First-principles data

DFT (r2SCAN) predicts that NiCrF6 in R-3 (remark: not the ground state) has a density of states within about 0.2 eV of the Fermi level of 0.618 states/eV per atom, a spin polarisation near the Fermi level of 96.90 % and a largest spin moment on one atom of 1.958 μB.

r²SCAN-L gives HfInS in P4/nmm, #129 a density of states within about 0.2 eV of the Fermi level of 0.368 states/eV per atom.